Simulation summary

Formula & System & Method & Remark & Maximum absolute ⁷¹Ga quadrupolar coupling constant C_Q among 13 sites where that atom is Ga [MHz] & ⁷¹Ga NMR C_Q magnitude spread (1σ, 13 sites where that atom is Ga) [MHz] \\
\hline
amorphous In-Ga-Zn oxide (In:Ga:Zn = 1:3:6) & nearest metal to an H on metal at an O vacancy holding one H (charge +1) & LAK on r2SCAN geometries & such values missed their lab check; a learned potential made the glass; some sites include a lasting rearrangement of the glass & 27.9 & 6.5 \\